Simulation summary

| Crystal | Symmetry | System | Functional | Remark | Result |
|---|---|---|---|---|---|
| clean W(110) + 3.5 Cl/nm² | - | recoil ejection of WCl from the surface, outward-normal kick to the whole WCl group incl. shared ligands, 10 W-W and 2 Cl-W bonds to the surface, W 1.91 Å below the highest atom, 0.85 nm² cell, 0 K, single trajectory at 12.74 eV recoil | r2SCAN molecular dynamics | - | PE gain (t = 16.14 fs) 1.34 eV; PE gain (t = 33.46 fs) 2.97 eV; PE gain (t = 52.17 fs) 4.62 eV; PE gain (t = 71.94 fs) 6.40 eV; PE gain (t = 94.35 fs) 7.54 eV; PE gain (t = 124.47 fs) 9.31 eV |
| zinc-blende ZnS | F-43m | Sb on Zn's site | r2SCAN with HSE06 band edges | a charge may not be stable; an unsure finite-size correction; the host's gap may be too narrow | E(3+/2+) - E$_{VBM}$ 0.10 eV; E$_{CBM}$ - E(3+/2+) 3.28 eV |
| low-cristobalite SiO$_2$(101) functionalized with 2.4 Me3SiO and 2.4 OH per square nanometre | - | one impact of a neutral 25 eV Ar atom, incident along the normal, on a line that passes 1.79 Å from H 0.4 Å above the top and 1.19 Å from H 0.1 Å below the top, slab at 0 K, depths below the host's highest atom, negative above it | r2SCAN molecular dynamics | the total energy wasn't well conserved; one trajectory, not a mean | projectile kinetic energy E$_k$ at time 368.7 fs 1.13 eV |
| monoclinic ZrO$_2$ | - | complex of Ti replacing Zr and a vacancy on the O sublattice, ground-state configuration in each charge state | DFT (r2SCAN) | not checked against measurements | E(+/0) - E$_{VBM}$ 3.46 eV; d(E$_T$ − E$_V$)/dp, +1/0 level 6 meV/GPa; pressure dependence of the (+1/0) level depth below E$_C$, d(E$_C$ − E$_T$)/dP -5 meV/GPa |
| fluorine-terminated silicon (100) in the 2×1 reconstruction (one F at each end of every dimer) | - | one impact of a neutral 15 eV Ar atom, perpendicular incidence, impact site 0.1 Å from the centre of the largest hollow among the top atoms, path missing Si (1.2 Å below the top) by 1.89 Å and Si (2.5 Å below the top) by 0.15 Å, slab temperature 0 K, depth origin at the host's highest atom, increasing downward | r2SCAN molecular dynamics | one trajectory, not a mean | distance between the projectile and the closest atom at time 1.3 fs 3.29 angstrom; distance between the projectile and the closest atom at time 8.9 fs 2.97 angstrom; distance between the projectile and the closest atom at time 16.6 fs 2.77 angstrom; distance between the projectile and the closest atom at time 24.2 fs 2.72 angstrom; distance between the projectile and the closest atom at time 31.9 fs 2.77 angstrom; distance between the projectile and the closest atom at time 39.9 fs 2.38 angstrom |
| one Na atom on free-standing monolayer 1H-MoS2 with one S vacancy in the upper face, at 6% biaxial tension | - | - | RPBE on r2SCAN+rVV10 geometries | not checked against measurements | out-of-plane diffusion barrier across the sheet from the top side, from the landing site 3.82 eV; E$_a$ for penetration of the sheet from below, from the landing site 3.68 eV |
| rutile SnO$_2$ | P4$_2$/mnm | complex of Ga replacing Sn and Ta replacing Sn, charge +1, spin 1/2, about Cs symmetry, nucleus: Sn with 6 O at 2.00 to 2.19 Å, 2.19 Å from the atom with the most spin | PBEsol on HSE06 geometries | the isotropic part lacks core polarization | a$_{iso}$(¹¹⁹Sn) 128 MHz; anisotropic ¹¹⁹Sn hyperfine coupling constant b (A∥ = a + 2b) 3.03 MHz |
| beta-Ga2O3 | C2/m | Ca on Ga's site next to F on O's site, charge +1, spin 1/2, on the O site with 3 Ga at a mean 1.91 Å and the Ga site with 6 O at a mean 2.00 Å, about C1 symmetry, nucleus: Ga with 4 O at 1.80 to 1.90 Å, 1.9 Å from the atom with the most spin | PBEsol on HSE06 geometries | the isotropic part lacks core polarization | ⁶⁹Ga isotropic hyperfine coupling -55.5 MHz; Ga-69 dipolar hyperfine constant A$_{dip}$ (A∥ = A$_{iso}$ + 2A_dip) 1.68 MHz |
| borosilicate glass with a 4:15 molar ratio of boron to silicon (model composition Si$_{30}$B$_8$O$_{72}$) | - | reaction Si-O + HCl → Si-Cl + H-O of one molecule with one Si-O bond, one 1.63 Å bond screened for low product energy, nearest neighbours 4 O for the attacked Si and 1 B plus 1 Si for the leaving O, whose bond angle is 137° | PBE0-D3(BJ) on r2SCAN+rVV10 geometries | not checked against measurements; the glass is a bond-switching model | pre-reaction complex (PRC) formation energy from the free gas molecule and the empty glass host 0.67 eV |
| interstitial hydrogen in amorphous indium hafnium oxide (In:Hf = 5:1) | - | N = 155 atoms, sample 4 | DD-PBE0 | a learned potential made the glass; the activation energy is too high, to judge by measurements on In-Ga-Zn oxides | activation energy for long-range migration out of the deepest trap site, charge +1 1.37 eV |
| IrSi | Pnma | Ca diffusion by exchange with a vacancy, Si sublattice, paired with V_Si, lattice parameters b < a < c | RPBE on r2SCAN geometries | not checked against measurements; may not be converged with the cell's size; the host rearranges differently round the pair and the lone vacancy | solute–vacancy binding energy (positive = attractive) 1.66 eV |
| regular Ga-O bond near the interface of SiO$_2$ on the polar faces of GaN | - | 0.0 Å into the GaN from interface 1, the Ga face, (0001), of GaN against SiO2, total charge 0, reaction: Ga-O + H2 → Ga-H + H-O | HISS + transition-state theory with a kT/h prefactor | one path at one site in one model; an end point may not be fully relaxed; not checked against measurements | log10(k$_{reverse}$ [s⁻¹]) at 125 °C, incl. ZPE 0.6; log10(k$_{reverse}$ [s⁻¹]) at 400 °C, incl. ZPE 5.9 |